{"compound": "ScAl3 (100) on V2B3 (111)", "method": "r2SCAN+rVV10", "work of separation [J/m²]": 2.96, "shortest distance across [Å]": 2.08, "contact potential [eV]": -0.39}